Calculated properties

| formula | symmetry | case | functional | remark | result |
|---|---|---|---|---|---|
| ferroelectric orthorhombic HfO2 | - | Mg_Hf-La_Hf complex | HSE06 | - | metastable (-2/-1) level relative to the valence band maximum 1.92 eV; metastable (-2/-1) level's depth below the conduction band minimum 4.16 eV; metastable (-3/-2) level relative to the valence band maximum 1.57 eV; metastable (-3/-2) level's depth below the conduction band minimum 4.51 eV |
| monoclinic ZrO2 | P21/c | Ge on Zr's site next to a vacancy of Zr | r2SCAN | the host may rearrange around Ge_Zr–v_Zr(0) | metastable acceptor ionization energy (-1/0) 1.21 eV |